First-principles data

gallium arsenide in F-43m, no. 216, uniaxial strain ⊥ (110), zero transverse strain; r2SCAN; distance between the Ga-As neighbours that the load stretches most (at 0% tensile strain): 2.455 Å; distance between the Ga-As neighbours that the load stretches most (at 1.2% tensile strain): 2.470 Å; distance between the Ga-As neighbours that the load stretches most (at 3% tensile strain): 2.493 Å; distance between the Ga-As neighbours that the load stretches most (at 6% tensile strain): 2.535 Å; distance between the Ga-As neighbours that the load stretches most (at 9% tensile strain): 2.579 Å; distance between the Ga-As neighbours that the load stretches most (at 12% tensile strain): 2.627 Å